We ran r2SCAN on TaIr2Zn [I4/mmm] and found that its free-carrier plasma frequency is 5.61 eV, its root mean square (RMS) electron velocity on the Fermi surface is 8.37 ×10⁵ m/s, its ρ0 × λ is 13.2 ×10⁻¹⁶ Ω m², its lowest Drude plasma frequency is 2.99 eV, its ħω_p (max) is 8.75 eV and its ρ0λ along the best axis is 5.56 ×10⁻¹⁶ Ω m².

We ran r2SCAN on LaMg5Pd2 [Immm] and found that its electric field gradient (EFG) Vzz at lanthanum nuclei is 12.2 ×10²¹ V/m², its ηQ(La) is 0.04, its absolute value of the nuclear quadrupole coupling constant of lanthanum is 60.9 MHz, its highest La NQR frequency is 13.1 MHz, its electric field gradient (EFG) Vzz at palladium nuclei is -3.39 ×10²¹ V/m² and its ηQ(Pd) is 0.21.

When LiHfSnS4 [Imma] is calculated with r2SCAN, the absorptive part of the interband relative permittivity at 3 eV is 3.4 and the absorptive part of the interband relative permittivity at 5 eV is 4.9.

We ran r²SCAN+rVV10 on Rb3K3Te2S4 [P-62m] and found that its calculated min. direct gap (incl. SOC) is 1.13 eV.

We ran r2SCAN on Ta2VRu [P4/mmm] and found that its reflectivity for light of wavelength 450 nm is 52 %, its reflectivity for light of wavelength 550 nm is 52 %, its reflectivity for light of wavelength 633 nm is 54 % and its reflectivity for light of wavelength 650 nm is 55 %.

When Fe2PtAl [F-43m] is calculated with r2SCAN, the average Bader charge of Fe is 0.16 e, the average Bader charge of Pt is -2.29 e and the average Bader charge of Al is 1.98 e.

We ran r²SCAN+rVV10 shifted to the HSE06 gap on Rb2AuBr7 [I4/mmm] and found that its refractive index in the long-wavelength limit is 2.45, its ion-clamped dielectric constant is 6.02, its n(589 nm) is 3.41, its double refraction at long wavelengths is 0.259, its birefringence value (Δn) at λ = 589 nm is 0.122 and its E_onset (direct absorption, α = 1/μm) is 1.96 eV.

We ran r²SCAN+rVV10 on Ra2NF [R-3m] and found that its DOS effective mass md* of the conduction band is 1.2 m₀, its Nc at 300 K is 3.4e+19 per cm³, its energy of the next conduction band above the lowest one is 2.39 eV, its hole mass is 4.0 m₀, its valence-band density-of-states effective mass is 12 m₀ and its effective density of states in the valence band at 300 K is 1.1e+21 per cm³.

We ran r²SCAN+rVV10 on BaPtSb2 [P2/m] (remark: metallic, and in good metals electrons carry most of the heat) and found that its κe at 300 K (Wiedemann–Franz, r2SCAN) is 22 W m-1 K-1, its Pugh ratio (K/G) is 2.01, its speed of longitudinal sound waves is 3.24 km/s, its shear sound velocity is 1.77 km/s, its average speed of sound is 1.98 km/s, its θD is 192 K and its minimum lattice thermal conductivity κ_min is 0.40 W m-1 K-1.

When BiCoSe [P213] is calculated with r²SCAN shifted to the HSE06 gap+SOC, the absorption coefficient at 589 nm from direct transitions is 67 per μm and the ideal solar cell efficiency for a 0.5 μm thick absorber with direct absorption only is 20.4 %.

We ran r2SCAN on K2RaPb4 [C2/c] and found that its formation energy from the elements is -0.44 eV/atom.

When Mn3CoB4 [Pm] is calculated with r2SCAN, the ρλ along the worst axis is 20.7 ×10⁻¹⁶ Ω m² and the charge-current spin polarization Pj is 18 %.

We ran r2SCAN on TaNb6W [P4/mmm] and found that its modulus of rigidity (G) is 33.7 GPa, its elastic modulus is 95.6 GPa, its Poisson's ratio is 0.42, its crystal density is 10.8 g/cm^3, its bulk modulus −V(∂P/∂V) is 192 GPa and its universal anisotropy index A^U is 1.4.

We ran r²SCAN+rVV10 on RbLi2PuI6 [R3] and found that its calculated minimum direct band gap is 1.04 eV and its calculated SOC-corrected band gap is 0.90 eV.

When Y3PdAl3Si2 [P-62m] is calculated with r2SCAN, the free-carrier plasma frequency is 3.08 eV, the root mean square (RMS) electron velocity on the Fermi surface is 4.38 ×10⁵ m/s, the ρ0 × λ is 24.3 ×10⁻¹⁶ Ω m², the lowest Drude plasma frequency is 2.71 eV, the ħω_p (max) is 3.26 eV and the ρ0λ along the best axis is 21.8 ×10⁻¹⁶ Ω m².

When Ca2MgCu3Sn4 [P-4m2] is calculated with r2SCAN, the bare intraband plasma frequency ħω_p is 4.60 eV, the minimum unscreened ħω_p over polarizations is 3.26 eV, the lowest-energy plasmon is 12.90 eV, the solar absorptance at zero transmittance is 43 %, the VLT (10 nm film) is 29 % and the spectral extent of optical hyperbolicity is 0.00 eV.